| Formula | Space group | Functional | Result |
|---|---|---|---|
| triclinic OsSr3O6 | P-1 | r2SCAN | average Bader volume of Sr 16.9 Å3; average Bader volume of Os 9.9 Å3; average Bader volume of O 14.4 Å3 |
| hexagonal Zr3AsP2 | P6_3/mmc | r2SCAN | average Bader volume of Zr 13.9 Å3; average Bader volume of As 26.3 Å3; average Bader volume of P 23.6 Å3 |
| monoclinic Au3Ge2Bi2 | C2/m | r²SCAN+rVV10 | average Bader volume of Au 23.9 Å3; average Bader volume of Ge 18.1 Å3; average Bader volume of Bi 31.0 Å3 |
| trigonal FeMnRb2H6 | P-3m1 | r2SCAN | average Bader volume of Rb 29.2 Å3; average Bader volume of Mn 14.6 Å3; average Bader volume of Fe 11.6 Å3; average Bader volume of H 10.7 Å3 |
| orthorhombic ZnK2Ge2O6 | C222_1 | r2SCAN | average Bader volume of K 20.2 Å3; average Bader volume of Zn 11.2 Å3; average Bader volume of Ge 7.9 Å3; average Bader volume of O 17.0 Å3 |
| monoclinic (H3O)I·2H2O | Cc | r²SCAN+rVV10 | average Bader volume of O 17.6 Å3; average Bader volume of H 2.0 Å3; average Bader volume of I 50.0 Å3 |
| tetragonal Mo6WTa | P4/mmm | r2SCAN | average Bader volume of Ta 14.9 Å3; average Bader volume of W 17.1 Å3; average Bader volume of Mo 15.9 Å3 |
| cubic InNa6Br8 | Fm-3m | r²SCAN+rVV10 | average Bader volume of Na 9.5 Å3; average Bader volume of In 20.6 Å3; average Bader volume of Br 41.3 Å3 |